DFT results

With PBEsol+D3(BJ)+SOC, we obtain for CsZnP (space group P-6m2) a direction-averaged hole mass mh (harmonic mean) of 0.237 m0. Calculations on ScAgCr₂O₈ (space group I-4m2) with PET-OMat-S (machine-learned potential) yield a lowest zone-center optical phonon frequency (negative if imaginary) of 63.83 cm^-1. With DFT (PBEsol), we obtain for FrK₄Br₅ (space group Immm) an elastic Debye temperature θD of 142.7 K. With HSEsol, we obtain for ordered Mg₀.₆Zn₀.₄ (space group Immm) a cell volume per atom of 19.2 A^3/atom.